First-principles data

compound & system & method & result \\
\hline
gas-phase oxidative addition Ir(acac)(cod) + CH4 → IrH(acac)(CH3)(cod) & acac: acetylacetonate, cod: 1,5-cyclooctadiene & ωB97X-D3(BJ) & activation entropy ΔS‡ at 298 K and 1 bar for the singlet pathway from isolated reactants -136.3 J/(mol K); zero-point energy correction to the activation enthalpy from separated reactants (singlet pathway) -1.0 kJ/mol \\
Ir(Me-amd)(CO)2 + O → Ir(CH3NC(CH2)NCH3)(CO)2 + OH in the gas phase & Me-amd: N,N'-dimethylacetamidinate & ωB97X-D3(BJ) & entropy of activation at 298 K and 1 bar relative to the separated reactants on the triplet path -169.4 J/(mol K); ΔE_ZPE (triplet TS minus separated reactants) -8.4 kJ/mol \\